Calculated properties

With optB88-vdW//rev-vdW-DF2, we obtain for SiH3 adsorbed on the Rh(211) surface (remark: the same calculation in rev-vdW-DF2 missed its lab check; a bond is so stretched that an adsorbate may be little more than its pieces; some starts fell apart, so it may be short-lived) a formation energy (against SiH4(g) and H2(g)) of -2.31 eV.
With HSE, we obtain for nitrogen substituting for oxygen in amorphous indium gallium oxide with In:Ga = 1:1 (O site, pre-defect bonds 1.88/1.90 Å to Ga and 2.18 Å to In, EF = EC, vs. ½N2 and ½O2) (remark: a learned potential made the glass; not checked against measurements, and a related check on crystals missed; one site in one model; may include the glass's own relaxation) a formation energy (charge +1) of 4.80 eV and a formation energy (charge -1) of 3.49 eV.
Calculations on CH2C(C)O adsorbed on the Mo(321) surface with r2SCAN+rVV10//rev-vdW-DF2 (remark: the same calculation in rev-vdW-DF2 missed its lab check) yield a formation energy (against CH4(g), H2O(g) and H2(g)) of 1.95 eV.
Calculations on CH3CH(CH3)NCHCNCH(CH3)CH3 on the Si-terminated (111) surface of CoSi2 with r2SCAN+rVV10//rev-vdW-DF2 (remark: the same calculation in rev-vdW-DF2 missed its lab check) yield a formation energy (against CH4(g), NH3(g) and H2(g)) of 6.67 eV.
Calculations on SiH2OH adsorbed on the Ru(10-11) surface with rev-vdW-DF2 (remark: this method missed its lab check; some starts fell apart, so it may be short-lived) yield a formation energy (against H2O(g), SiH4(g) and H2(g)) of -3.39 eV.
With HSE06 (relaxed in HSE06), we obtain for F_O in low-density a-InGaZnO4 (4.75 g/cm³) (O site with d(O–Ga) = 1.88 Å, d(O–In) = 2.10, 2.22 Å and d(O–Zn) = 2.47 Å in the defect-free cell, εF at CBM, μ = ½E(F2) and ½E(O2)) (remark: a learned potential made the glass; not checked against measurements; one site in one model; may include the glass's own relaxation) a formation energy (charge +1) of -0.50 eV and a formation energy (charge -1) of 0.15 eV.
Calculations on Ni(CH2CHCH) on Ni-terminated δ-Ni2Si(100), indexed with b < a < c with r2SCAN+rVV10//rev-vdW-DF2 (remark: the same calculation in rev-vdW-DF2 missed its lab check) yield a formation energy (against Ni(s), CH4(g) and H2(g)) of 3.01 eV.
With optB88-vdW//rev-vdW-DF2, we obtain for the CH3CHCH adsorbate on a Si/Ti-terminated (131) slab of C54-type TiSi2 (bulk axes a < b < c) (remark: the same calculation in rev-vdW-DF2 missed its lab check) a formation energy (against CH4(g) and H2(g)) of 1.71 eV.
With rev-vdW-DF2, we obtain for SiF2I adsorbed on Si-terminated ZrSi2(021) (axes c < a < b) (remark: this method missed its lab check) a formation energy (against HF(g), SiH4(g), HI(g) and H2(g)) of -4.19 eV.
Calculations on oxygen vacancy near the a-Al2O3/a-SiO2 interface (in a-Al2O3 3.7 Å from interface 1, at a site bound to 3 Al, Fermi energy at the a-Al2O3 valence-band edge, against the isolated O2 molecule) with HSE (remark: one site in one model; includes a wider rearrangement of the stack; not converged with the cell's size; a lower structure may be missing; not checked against measurements) yield a formation energy (charge +2) of -0.75 eV.
With rev-vdW-DF2, we obtain for CH3CNHCH2 adsorbed on the Ir(111) surface (remark: this method missed its lab check) a formation energy (against CH4(g), NH3(g) and H2(g)) of 1.67 eV.
With HSE06 (relaxed in HSE06), we obtain for F_i in a-Ga-Zn-O (Ga:Zn = 1:2) (site where it relaxes to a fluoride ion in the -1 charge state, d(F–Zn) = 2.03, 2.04, 2.20 Å, EF = EC, μ_F = ½E(F2)) (remark: a learned potential made the glass; not checked against measurements; one site in one model) a formation energy (charge -1) of -3.84 eV.
With HISS, we obtain for oxygen vacancy (V_O) in the vicinity of the Al2O3/GaN(0001) interface (1.1 Å into the amorphous Al2O3 from interface 1, the Ga face, (0001), of GaN against Al2O3, at a site bonded to 2 Al + 1 Ga, Fermi level at the VBM of GaN, against O2 molecules) (remark: one site in one model; includes a wider rearrangement of the stack; not converged with the cell's size; not checked against measurements) a formation energy (charge +1) of 3.17 eV.
Calculations on a neutral tungsten vacancy in tungsten disilicide (WSi2) in I4/mmm with r²SCAN (remark: not checked against measurements; may not be converged with the cell's size) yield a formation energy (against bulk W) of 3.25 eV.
With rev-vdW-DF2, we obtain for CH3CH2CH2CH2/NiSi(111) with mixed Ni/Si termination (remark: this method missed its lab check) a formation energy (against CH4(g) and H2(g)) of 1.28 eV.
With rev-vdW-DF2, we obtain for BHCl adsorbed on Co(0001) (remark: this method missed its lab check) a formation energy (against BH3(g), HCl(g) and H2(g)) of -2.49 eV.
Calculations on a-In-Ga-Zn-O (In:Ga:Zn = 2:1:3) containing an F_i defect (fluoride when the charge is -1, F bridging Zn, Zn and In at 2.13, 2.21 and 2.21 Å respectively, Fermi level at the CB minimum, μ_F taken from ½F2) with DD-PBE0 (remark: a learned potential made the glass; not checked against measurements; one site in one model) yield a formation energy (charge -1) of -3.51 eV.
Calculations on the N_O defect in a-In-Ga-Zn-O with a cation ratio of In:Ga:Zn = 4:1:1 (O site with original O–In bond lengths of 2.14, 2.18, 2.24 and 2.40 Å, EF at the CBM, referenced to ½N2 and ½O2) with DD-PBE0 (remark: a learned potential made the glass; not checked against measurements, and a related check on crystals missed; one site in one model) yield a formation energy (charge +1) of 5.76 eV and a formation energy (charge -1) of 3.91 eV.
Calculations on Si2 adsorbed on Al-terminated RuAl(100) with rev-vdW-DF2 (remark: this method missed its lab check) yield a formation energy (against SiH4(g) and H2(g)) of -0.05 eV.
With HSE06 (relaxed in HSE06), we obtain for the F_O defect in a-In-Ga-Zn-O with a cation ratio of In:Ga:Zn = 2:1:1 (original site bonds O–Ga 1.79 Å, O–Zn 1.93 Å, O–In 2.08 Å, EF = E_CBM, chemical potentials from ½F2 and ½O2) (remark: a learned potential made the glass; not checked against measurements; one site in one model) a formation energy (charge +1) of -0.99 eV and a formation energy (charge -1) of 1.53 eV.
Calculations on vacant O site in amorphous In–Ga–Zn oxide (In:Ga:Zn = 3:1:1) (average of 6 sites, O surrounded by 2 In + 2 Zn, Fermi level set to the CBM, referenced to ½O2) with HSE (remark: a learned potential made the glass; not checked against measurements; some of its traps are shallow in r2SCAN, and may ionise in a larger cell) yield a formation energy (charge 0) of 3.43 eV.
Calculations on the W vacancy on bcc W(111) (in a larger cell of 135 sites, ideal cut) with r²SCAN (remark: not checked against measurements; this ideal face wouldn't be stable in equilibrium) yield a formation energy (against the bulk) of 0.69 eV.
With r2SCAN+rVV10//rev-vdW-DF2, we obtain for CH3CH(CH)NCHCNC(CH2)CH2 adsorbed on the Ni(111) surface (remark: the same calculation in rev-vdW-DF2 missed its lab check; its magnetic state may differ from rev-vdW-DF2's) a formation energy (against CH4(g), NH3(g) and H2(g)) of 9.29 eV.
With optB88-vdW//rev-vdW-DF2, we obtain for MoO2(NH3)Br2 adsorbed on Mo/N-terminated β-Mo2N(001) (remark: the same calculation in rev-vdW-DF2 missed its lab check) a formation energy (against Mo(s), HBr(g), NH3(g), H2O(g) and H2(g)) of -7.63 eV.
With rev-vdW-DF2, we obtain for CCHCHCHC/CoAl(110) with mixed Al/Co termination (remark: this method missed its lab check) a formation energy (against CH4(g) and H2(g)) of 4.70 eV.
Calculations on Cl on O's site in amorphous In-Ga-Zn oxide (In:Ga:Zn = 1:2:1) (at an O site originally bonded to Ga at 1.84 Å, Ga at 1.93 Å, In at 2.10 Å, Zn at 2.30 Å, Fermi level at the conduction band minimum, against ½Cl2 and ½O2) with HSE06 (relaxed in HSE06) (remark: a learned potential made the glass; not checked against measurements; one site in one model; includes a lasting rearrangement of the glass) yield a formation energy (charge +1) of 2.32 eV.
Calculations on Al(C2H5)Cl adsorbed on Al-terminated Al3Ta(110) with RPBE//rev-vdW-DF2 (remark: the same calculation in rev-vdW-DF2 missed its lab check) yield a formation energy (against Al(s), CH4(g), HCl(g) and H2(g)) of 0.12 eV.
Calculations on Al(N(CH3)2)3Br adsorbed on Al-terminated γ-TiAl(110) with r2SCAN+rVV10//rev-vdW-DF2 (remark: the same calculation in rev-vdW-DF2 missed its lab check; the slab's lower magnetic state isn't used) yield a formation energy (against Al(s), HBr(g), CH4(g), NH3(g) and H2(g)) of 1.33 eV.
With HISS, we obtain for oxygen vacancy near the a-HfO2/a-InGa3Zn2O8 interface (d = 2.0 Å from interface 1 into a-HfO2, first shell 3 Hf / 1 Zn, EF = EV (a-InGa3Zn2O8), μ ref. O2 molecule) (remark: one site in one model; not checked against measurements) a formation energy (charge 0) of 6.18 eV.
With RPBE on r2SCAN geometries, we obtain for a neutral C vacancy in WC in P-6m2 (remark: not checked against measurements) a formation energy (against diamond) of 2.40 eV.
With r2SCAN+rVV10//rev-vdW-DF2, we obtain for Sc(CH3NCH2)(N(CH3)2) on Al3Sc(111) terminated by both Al and Sc (remark: the same calculation in rev-vdW-DF2 missed its lab check) a formation energy (against Sc(s), CH4(g), NH3(g) and H2(g)) of 1.83 eV.
With HSE, we obtain for N on O's site in amorphous In-Ga-Zn oxide (In:Ga:Zn = 2:2:1) (at an O site originally bonded to In at 2.05 Å, In at 2.07 Å, In at 2.14 Å, Fermi level at the conduction band minimum, against ½N2 and ½O2) (remark: a learned potential made the glass; not checked against measurements, and a related check on crystals missed; a single hole may be bound too weakly; one site in one model) a formation energy (charge 0) of 4.69 eV.